DFT results

According to r2SCAN and HSE06, half-Heusler GdNiBi has a wavenumber ν̃ of the most intense IR line of 155 1/cm, an intensity of the strongest infrared line of 281 km/mol, a total infrared absorption intensity of 285 km/mol and a highest polar LO phonon frequency of 167 1/cm.
At the r2SCAN+rVV10 level, In4As3P in Pmm2 (at 300 K) shows a lattice thermal conductivity along the a axis of 28 W/m-K, a lattice contribution to the b-axis thermal conductivity of 28 W/m-K and a lattice thermal conductivity κl in the c direction of 26 W/m-K.
At the HSE06 level, calcium titanium oxide (Ca3Ti2O7) in No. 44 shows an electronic dielectric constant of 4.36, a real part of the refractive index of 2.09, a birefringence Δn of 0.023, a sub-gap reflectivity R of 0.124 and an electronic part of the polarisability (αel) of 18.3 Å³ per formula unit. In the lab, Ca3Ti2O7 (Cmc21) shows a refractive index of 2.22 (at 589 nm, in the basal plane).
According to r2SCAN, AgBF4 in No. 62 has an average phonon frequency of the Ag atoms of 71 1/cm, an average phonon frequency of the B atoms of 897 1/cm and an average phonon frequency of the F atoms of 344 1/cm.